Calculated properties

rev-vdW-DF2 predicts that cyclo[C(CH3)(SiCl)CHCHCHCH] adsorbed on Si-terminated ZrSi2(021) (axes c < a < b) has an intramolecular C–Si bond length of the adsorbed species of 1.98 angstrom and an intramolecular Si–Cl bond length of the adsorbed species of 2.14 angstrom.